Computed values

According to GGA-PBEsol, a Mo2Nb2CN3(110) slab [P2/m, #10] (5.1 Å film) has a surface energy γ of 2.52 J/m2. According to GGA-PBEsol, a rock-salt lead polonide(110) slab (7.0 Å film) has a surface energy γ of 0.47 J/m2. According to MACE-MPA-0 (machine-learned potential), an ordered Mg2.5Zn0.5Cu2(101) slab [P4/mmm, #123] (9.2 Å film) has a surface energy γ of 1.04 J/m2. According to MACE-MPA-0 (machine-learned potential), the (110) surface plane of calcium gold aluminum silicide (Ca2Au3Al4Si2) [Cmmm, #65] (12.2 Å film) has a surface energy γ of 0.94 J/m2. At the r2SCAN meta-GGA level, the (110) surface plane of yttrium tantalum nitride (Y4TaN5) [I4, #79] (10.5 Å film) shows a surface energy γ of 1.88 J/m2. At the HSE06 hybrid DFT level, the (101) surface of Nb4WSi3 [I4/mcm] (4.5 Å film) (remark: doubtful: it includes the strain energy of another functional's geometry) shows a surface energy γ of 2.44 J/m2. At the HSE06 hybrid DFT level, the (110) surface plane of gold germanide (Au8Ge) [I4/mmm, #139] (12.3 Å film) (remark: doubtful: it includes the strain energy of another functional's geometry) shows a surface energy γ of 0.94 J/m2. At the HSE06 hybrid DFT level, the (010) surface plane of magnesium zinc telluride (MgZn2Te3) [Cc, #9] (13.2 Å film) shows a surface energy γ of 0.31 J/m2. According to BEEF-vdW, the (110) surface plane of Sc-Hf-Ir-Co compound ScHfIrCo [F-43m, #216] (4.5 Å film) (remark: doubtful: it includes the strain energy of another functional's geometry) has a surface energy γ of 1.74 J/m2. According to WC, the (100) surface plane of Zr-Mo-Rh compound Zr6MoRh [I4/mmm, #139] (11.6 Å film) (remark: doubtful: it includes the strain energy of another functional's geometry) has a surface energy γ of 1.84 J/m2. At the rigid-ion Morse (force field) level, an alpha-lithium oxide(110) slab (14.6 Å film) shows a surface energy γ of 0.93 J/m2. According to HSE12, a rock-salt yttrium antimonide(001) slab [Fm-3m, #225] (12.2 Å film) (remark: doubtful: it includes the strain energy of another functional's geometry) has a surface energy γ of 0.59 J/m2. At the SevenNet-0 (machine-learned potential) level, the (110) surface plane of neptunium tetrachloride (NpCl4) [I41/amd, #141] (11.6 Å film) shows a surface energy γ of 0.06 J/m2. At the vdW-DF3-opt1 level, an ordered Sr0.5Ca0.5O2(010) slab [C2/m, #12] (4.7 Å film) (remark: doubtful: it includes the strain energy of another functional's geometry) shows a surface energy γ of 0.75 J/m2. According to GGA-PBEsol, an ordered GeS0.5Se0.25Te0.25(010) slab [P21/m, #11] (5.9 Å film) has a surface energy γ of 0.39 J/m2. At the MACE-MPA-0 (machine-learned potential) level, the (110) surface plane of zirconium ruthenium palladium silicide (Zr2Ru3PdSi3) [Amm2, #38] (3.5 Å film) shows a surface energy γ of 2.15 J/m2.